| crystal | symmetry | system | functional | remark | result |
|---|---|---|---|---|---|
| gas-phase dissociation TeH(NEt2)⁻ (in loosely held pieces) → Te(NEt2) + H⁻ | - | - | ωB97M-V//ωB97X-D3(BJ) | not checked against measurements | energy of dissociation at 0 K 2.47 eV |
| the reaction CH3OH* → CH2OH* + H* on Ru(10-15) precovered with 8.9 O per nm² | - | 1.35 nm² cell | harmonic transition-state theory on r2SCAN+rVV10//rev-vdW-DF2 | the same calculation in rev-vdW-DF2 missed its lab check on clean surfaces' barriers; the layer rearranges into a higher form than its reference, and a lower one may exist; the search may have missed a lower arrangement of the layer | log10(kf/s⁻¹) at 200 °C 0.5; log10(kf/s⁻¹) at 300 °C 2.5; log10(kf/s⁻¹) at 400 °C 3.8; log10 of the reverse rate coefficient in s⁻¹ per surface site at 300 °C, for unit coverages of the reacting species 6.9 |
| rutile GeO2 | P42/mnm | Tc on Ge's site, charge -1, spin 1, about D2h symmetry, nucleus: Tc with 6 O at 2.00 to 2.01 Å, part of the defect and with the most spin | hybrid DFT (HSE06) | - | integrated spin magnetization in the atom's Voronoi volume 1.625 electrons; spin-up minus spin-down s occupation in the atom's PAW sphere 0.006 electrons; integrated p spin density inside the atomic PAW sphere 0.004 electrons; d contribution to the site's PAW-sphere spin magnetisation 1.550 electrons; f-projected spin magnetization within the atom's PAW sphere 0.001 electrons |
| low quartz (silica) | - | hafnium substitutional on silicon adjacent to a magnesium substitutional on silicon (Hf_Si–Mg_Si), q = -1, S = 1/2, approximately C1 symmetry | r2SCAN on HSE06 geometries | HSE06, which gave the structure, may spread the hole too far | total hafnium spin population 0.00 electrons; total magnesium spin population -0.01 electrons; total oxygen spin population 1.01 electrons; total silicon spin population 0.00 electrons |
| amorphous HfO2 with 6.7 F per nm² | - | surface Hf atom (bonded to 5 O and F, and to Cl of the adsorbate; 3.4 Å below the adsorbate-free surface's top heavy atom) beside intact adsorbed SiCl4, coverage 0.84 per nm² | r2SCAN ΔSCF on r2SCAN+rVV10 geometries | its lab check passed, but had no case like this; one small patch, and a learned potential made the glass; the surface is metastable, as it has a lower form; its calibration, in a metal, may not carry over; at best metastable, as a reacted form is lower; less sure for a transition metal in a compound | Hf 4f7/2 core ionization energy (relative to the vacuum level of the surface with no adsorbate, calibrated using one experimental peak) 22.59 eV |
| molybdenum | Im-3m | substitutional-interstitial Cl-O pair (Cl on the Mo site), 108 atoms in the defect-free supercell | RPBE on rescaled r2SCAN geometries | not checked against measurements; the interaction reaches far, so further shells and periodic images may matter | Eb of the most stable configuration found (Eb > 0 for attraction) 1.817 eV |
| amorphous In-Ga-Zn oxide (In:Ga:Zn = 3:1:1) | - | O atom (bonded to 2 In and 2 Zn; 2.33 Å from the defect) at an O vacancy (charge +2; the missing O was bonded to 2 In and 2 Zn; nearest metals In at 2.0 Å, In at 2.2 Å, Zn at 2.6 Å, Zn at 2.9 Å and Zn at 3.1 Å) | DFT (r2SCAN) | not checked against measurements; a learned potential made the glass; includes a lasting rearrangement of the glass; without the cell's charged background, about 0.2 eV higher per unit of positive charge; with the core hole its sign may differ | initial-state O 1s core-level binding energy shift relative to the O average in the defect-free film 0.43 eV; O 1s binding energy shift in the initial-state approximation, relative to the same atom without the defect 0.25 eV |
| perovskite SrZrO3 supercell of 8 formula units with 1 Zr replaced by Mg and another 2 by Nb | - | minimum-energy arrangement found, unstressed, SG P-1, axes of the pseudocubic cell labeled a ≤ b ≤ c, single domain, T = 0 K, fixed strain | DFT-LDA | not checked against measurements | secant permittivity along a between ±1 MV/cm 41.0; Pa(1 MV/cm) − Pa(0) 3.54 μC/cm²; dielectric energy density under a field of 1 MV/cm applied along a 1.77 J/cm³ |
| bare Cu(100) | - | ordered monolayer of the sulfonic acid C10H5F17O3S (R-SO3H → RSO3* + ½ H2, R = 1H,1H,2H,2H-perfluorodecyl), 2.63 molecules per nm², 1 per cell | BEEF-vdW on rev-vdW-DF2 geometries | not checked against measurements | reaction energy per molecule relative to the uncoated surface and gas-phase molecules (negative = favorable) -1.94 eV; work function of the bare surface 4.73 eV |
| magnesium fluoride | P4_2/mnm | rutile-type structure, shear on (001) along [010], other stresses relaxed | DFT (r2SCAN) | - | deformation energy (21% strain in shear) 86.1 meV/atom; deformation energy (24.5% strain in shear) 116.6 meV/atom; deformation energy (28% strain in shear) 151.7 meV/atom; deformation energy (31.5% strain in shear) 192.4 meV/atom; deformation energy (33.2% strain in shear) 217.4 meV/atom; deformation energy (35% strain in shear) 247.6 meV/atom |
| ZnCl2* dissociation to ZnCl* + Cl* at the (110) surface of tungsten | - | - | optB88-vdW//rev-vdW-DF2 | the same calculation in rev-vdW-DF2 missed its lab check; no saddle was found on the path | ΔE_max of the proposed path vs. adsorbed reactant 0.00 eV |
| the reaction cyclo[CH2CH2CH2CH2CH2]* → cyclo[CH2CH2CH2CH2CH]* + H* on Al-terminated D023-ZrAl3(110) | - | - | RPBE//rev-vdW-DF2 | the reactant is unbound in this method, so this means little | transition-state energy relative to the adsorbed reactant 1.43 eV |
| shorted capacitor of wurtzite Al0.67Sc0.33N (0001) on Pt(111) and under Ti(0001) | - | 8 cation planes thick, ordered alloy with zigzag chains of the rarer cation, fcc Pt and hcp Ti strained to fit the film, single domain, polarized away from the top interface, at the interface that the polarization points away from | r2SCAN+rVV10 | not checked against measurements; an electrode reconstructed; an interface reacted | number of contacts per unit area between film N and electrode Ti atoms 54.3 per nm²; minimum d(N–Ti) across the interface (film N, electrode Ti) 1.96 Å; interatomic distance averaged over N(film)···Ti(electrode) contacts 2.08 Å; number of contacts per unit area between film Al and electrode Ti atoms 21.7 per nm²; minimum d(Al–Ti) across the interface (film Al, electrode Ti) 2.54 Å; interatomic distance averaged over Al(film)···Ti(electrode) contacts 2.81 Å |
| amorphous indium gallium zinc oxide with an atomic ratio of In:Ga:Zn = 10:1:1 | - | Ga atom (with a share of the trapped electrons; neighbours O at 1.85, 1.90 and 1.94 Å; nearest metal Ga at 2.67 Å; 1.68 Å from the defect) at an O vacancy (charge 0; the missing O was bonded to 2 Ga and 1 Zn; nearest metals Ga at 1.5 Å, Ga at 1.7 Å, Zn at 2.1 Å, Ga at 3.2 Å and In at 3.5 Å) | DFT (r2SCAN) | such values missed their lab check; a learned potential made the glass; it may ionize in a larger cell | ⁷¹Ga quadrupolar coupling constant C_Q 18.4 MHz; electric field gradient asymmetry parameter 0.56 |
| bare Si(100), with buckled dimers (p(2×2)) | - | N atom (bonded to 2 C and Hf, and to Si of the surface; one of 2 alike) of intact adsorbed Hf(NEtMe)4, coverage 0.42 per nm² | PBEsol ΔSCF on r2SCAN+rVV10 geometries | its lab check passed, but had no case like this | N 1s core ionization energy (relative to the vacuum level of the surface with no adsorbate, calibrated using one experimental peak) 404.29 eV |
| RhSi | Pnma | Cd on Rh's site | DFT (r2SCAN) | - | Bader charge on Cd 0.25 e; μ(Cd) 0 Bohr magnetons; trace of the relaxation volume tensor 8.4 Å3; minimum Cd-Si distance 2.55 Å; minimum Cd-Rh distance 2.78 Å |
| amorphous In-Ga oxide (In:Ga = 2:1) | - | In atom (bonded to 6 O; 3.91 Å from the defect) at an O vacancy holding two H (charge 0; as two H on metals; the missing O was bonded to 2 In and 1 Ga; nearest metals Ga at 1.9 Å, In at 2.0 Å, In at 2.1 Å, In at 3.4 Å and In at 3.8 Å) | DFT (r2SCAN) | such values missed their lab check, which had only other elements; a learned potential made the glass; the structure isn't a minimum in HSE06; includes a lasting rearrangement of the glass | ¹¹⁵In NMR quadrupolar coupling parameter C_Q 203 MHz; electric field gradient asymmetry parameter 0.75 |
| aqueous cleavage of the Ga-O bond of Ga(OH)2(H2O)-OIn(OH)2(H2O) (a cluster model of an oxide of In, Ga, Zn or Sn, such as IGZO or ITO) by HF2⁻ | - | 1 M etchant, 3 extra explicit solvent waters, competing path to the lowest found, bond from metal to incoming group forms first | PBE0-D3(BJ)/SMD//B3LYP-D4 | this method missed its lab check; the metal has fewer neighbors than in many solids, so may react far more easily than its film; the metal may hold too few waters; ωB97M-V's barriers on metals are below measured ones; forms with a further bridge, which can be much lower, were left out | ΔG‡ at 25 °C (maximum rise in G from the reactants or any prior minimum) 35.0 kJ/mol |
| (111) CdF2 | - | ligand transfer F* + TiCl4 → Cl* + TiFCl3, which hands Cl to a top Cd atom (originally bonded to 7 F), surface unit cell of 1.50 nm² | rev-vdW-DF2//r2SCAN+rVV10 | not checked against measurements | ΔE_ads before reaction (negative if bound) -1.21 eV; energy of reaction between the separated reactants and the separated products -0.94 eV; ΔE_rxn (separated reactants → adsorbed products, before desorption) -1.77 eV; product desorption energy 0.83 eV |
| substitutional chlorine impurity (Cl_O) in an amorphous oxide of Ga and Zn in the atomic ratio 1:1 | - | at an O site with original bond lengths of 1.86 and 1.87 Å (Ga–O) and 1.93 Å (Zn–O) | hybrid DFT (HSE06) | a learned potential made the glass; not checked against measurements; one site in one model | Fermi level, counted upwards from the conduction band minimum, at which the ion takes two electrons and parts into a neutral O vacancy and a distant ion (charge +1) -0.42 eV |
| clean anatase TiO2(101) | - | C atom (in CH3; bonded to 3 H, and to Ti of the surface; one of 2 alike) of the adsorbed product of the step AlMe2* → AlMe* + Me* (earlier: AlMe3 monomer dissociates at its bond to Me), areal coverage of 0.86 per square nanometer | r2SCAN+rVV10 | the product may have lower forms | C-H bond distance 1.09 Å; adsorbate–surface C–Ti bond length 2.07 Å; height h above the top non-H atom of the adsorbate-free slab 1.6 Å |
| non-crystalline In-Zn oxide of metal composition In:Zn = 1:5 | - | O atom (bonded to 1 In and 3 Zn at 1.94 to 2.15 Å), quenched sample no. 4, free of defects | DFT (r2SCAN) | such values missed their lab check; a learned potential made the glass | ¹⁷O QCC (C_Q) -3.46 MHz; electric field gradient asymmetry parameter 0.19 |
| fluorinated hexagonal (wurtzite) ZnO(10-10) with a surface F density of 11.9 nm⁻² | - | F atom (in F5Mo; bonded to Mo; one of 3 alike) of reacted MoF6 (split into F5MoO (with O from the slab, on Zn) and F (on Zn)), areal coverage of 0.75 per square nanometer | r2SCAN+rVV10 | the surface is metastable, as it has a lower form; other products may be lower | F-Mo bond distance 1.83 Å; height h above the top non-H atom of the adsorbate-free slab 1.9 Å |
| splitting of surface-bound Si2H6 into adsorbed SiH3SiH2 and one hydrogen adatom on the silicon-terminated (112) face of tetragonal WSi2 precovered with 6.4 bromine atoms per square nanometer | - | 1.24 nm² surface supercell | harmonic transition-state theory on optB88-vdW//rev-vdW-DF2 | the same calculation in rev-vdW-DF2 missed its lab check on clean surfaces' barriers; the layer has a lower arrangement that the search missed; the saddle has no imaginary mode on a rigid slab; the surface itself rearranges; the saddle is mainly another motion than the bond's breaking | log10 of the reactive sticking probability at 300 °C, assuming no blocking by the layer -10.3 |